Fe2 Hf1 Sc1 (P4/mmm, No. 123) | r²SCAN | σ$_{abs}$/V for a small spherical nanoparticle in water at λ = 400–700 nm: 15 μm²/μm³ | σ$_{abs}$/V for a small spherical nanoparticle in water at λ = 700–1350 nm: 4.0 μm²/μm³
Ag1 Ni3 Y4 (Pmm2, No. 25) | r²SCAN | formation energy per atom: -0.3 eV/atom
Al1 Mg2 Pa1 S6 (R3, No. 146) | r²SCAN | electron band mass: 3.20 m0
Cr1 La1 Mn1 O8 Sr3 (Amm2, No. 38) | r²SCAN+U | electron effective mass along b: 0.46 m0 | electron mass parallel to the a-axis: 0.49 m0
Al1 Hf1 N1 Sc2 (P4/mmm, No. 123) | r²SCAN | partial DOS of Sc 3d states at E$_F$ per eV and Sc atom: 0.69 | partial DOS of Hf 5d states at E$_F$ per eV and Hf atom: 0.81 | partial DOS of Al 3p states at E$_F$ per eV and Al atom: 0.034 | partial DOS of N 2p states at E$_F$ per eV and N atom: 0.049
Zr3FeRu2 (P4/mmm) | r²SCAN | 4d-projected electron count per Zr site in the occupied bands: 3.0 | E$_F$-referenced center of mass of the occupied Zr 4d partial DOS: -2.60 eV | 3d-projected electron count per Fe site in the occupied bands: 6.9 | E$_F$-referenced center of mass of the occupied Fe 3d partial DOS: -1.65 eV | 4d-projected electron count per Ru site in the occupied bands: 7.4 | E$_F$-referenced center of mass of the occupied Ru 4d partial DOS: -2.68 eV
Bi1 Cr2 Cu1 O8 (I$\bar{4}$m2, No. 119) | r²SCAN+U | electron density-of-states effective mass: 3.1 m0 | CB effective density of states at room temperature: 1.3e+20 cm^-3 | CB1–CB2 separation: 0.43 eV | hole eff. mass: 14 m0 | hole DOS effective mass: 14 m0 | VB effective density of states at room temperature: 1.4e+21 cm^-3
Ge1 O4 Rh1 (Cmmm, No. 65) | r²SCAN | max. atomic-sphere spin moment m$_s$: 0.41 μ_B
Al1 In4 Sc5 (P4/mmm, No. 123) | r²SCAN | elastic shear modulus: 44.2 GPa | Young's modulus (Y): 111 GPa | Poisson's ratio ν: 0.25 | mass density: 5.45 g/cm3 | B: 73.9 GPa | universal anisotropy index A^U: 0.88
Al1 Ga2 Zr2 (P4/mbm, No. 127) | r²SCAN | resistivity × MFP, worst axis: 42.7 ×10⁻¹⁶ Ω m²
I6 Ti1 U1 (C2/m, No. 12) | r²SCAN+U+rVV10 | bulk modulus K: 12 GPa
Fe2 H3 O9 P3 (P6$_3$/m, No. 176) | r²SCAN+U | spacing between the uppermost valence band and the next one of like spin: 0.00 eV
P2 Pd2 Pt5 (P$\bar{1}$, No. 2) | r²SCAN | cell volume per atom: 15 Å³ per atom
Hf1 Pt6 Zr1 (P4/mmm, No. 123) | r²SCAN | 5d-projected electron count per Hf site in the occupied bands: 2.9 | E$_F$-referenced center of mass of the occupied Hf 5d partial DOS: -4.80 eV | 4d-projected electron count per Zr site in the occupied bands: 2.9 | E$_F$-referenced center of mass of the occupied Zr 4d partial DOS: -4.67 eV | 5d-projected electron count per Pt site in the occupied bands: 8.9 | E$_F$-referenced center of mass of the occupied Pt 5d partial DOS: -4.49 eV
TiNiB3 (Cmcm) | r²SCAN | unscreened Drude ħω_p: 3.42 eV | minimum principal-axis bare plasma energy ħω_p,min: 3.26 eV | lowest bulk plasmon energy: 23.56 eV | solar absorptance α$_s$ (opaque): 46 % | luminous transmittance of a 10 nm thick film: 20 % | spectral width of the hyperbolic regime: 0.00 eV
Co1 Fe1 Pt2 (P4/mmm, No. 123) | r²SCAN | σ$_{abs}$/V for a small spherical nanoparticle in water at λ = 400–700 nm: 11 μm²/μm³ | σ$_{abs}$/V for a small spherical nanoparticle in water at λ = 700–1350 nm: 4.5 μm²/μm³
Au1 Ba1 Bi2 Pd1 (P2$_1$/m, No. 11) | r²SCAN+rVV10 | ε$_2$ at 3 eV excluding the intraband (Drude) term: 9.9 | ε$_2$ at 5 eV excluding the intraband (Drude) term: 6.5
Cl2 F2 Na2 Ni1 (C2/m, No. 12) | r²SCAN+U | 3d-projected electron count per Ni site in the occupied bands: 8.2 | occupied Ni 3d band center relative to the valence band maximum: -2.44 eV | 3p-projected electron count per Cl site in the occupied bands: 5.7 | occupied Cl 3p band center relative to the valence band maximum: -1.62 eV | 2p-projected electron count per F site in the occupied bands: 5.8 | occupied F 2p band center relative to the valence band maximum: -2.51 eV
Ga1 Sr2 (C2/m, No. 12) | r²SCAN | smallest gallium–gallium separation d$_{min}$: 2.62 Å | shortest Sr–Ga distance: 3.33 Å
Tl3UF8 (I4/mmm) | HSE | largest unsigned sphere-projected magnetic moment among uranium sites: 0.88 μ_B
Al4 Pd5 Ta1 (P4/mmm, No. 123) | r²SCAN | plasma frequency: 6.49 eV | Fermi-surface rms average of v$_F$: 7.43 ×10⁵ m/s | bulk resistivity × electron mean free path: 9.04 ×10⁻¹⁶ Ω m² | lowest plasma frequency ω$_p$: 5.50 eV | maximum plasma frequency: 6.93 eV | ρ$_{0λ}$ along the best axis: 7.79 ×10⁻¹⁶ Ω m²
Fe3IrAl4 (Pmmm) | r²SCAN | cell volume per atom: 13 Å³ per atom
B2 Na3 O6 Sc1 (P2$_1$/c, No. 14) | r²SCAN | second-order elastic constant C$_{44}$: 17.3 GPa | second-order elastic constant C$_{55}$: 37.2 GPa | second-order elastic constant C$_{66}$: 77.6 GPa | second-order elastic constant C$_{15}$: 39.5 GPa | second-order elastic constant C$_{25}$: 1.6 GPa | second-order elastic constant C$_{35}$: 22.5 GPa
F6 P1 Tl1 (R$\bar{3}$m, No. 166) | r²SCAN | 6s-projected electron count per Tl site in the occupied bands: 2.0 | occupied Tl 6s band center relative to the valence band maximum: -0.84 eV | 6p-projected electron count per Tl site in the occupied bands: 0.3 | occupied Tl 6p band center relative to the valence band maximum: -3.41 eV | 3p-projected electron count per P site in the occupied bands: 0.8 | occupied P 3p band center relative to the valence band maximum: -6.17 eV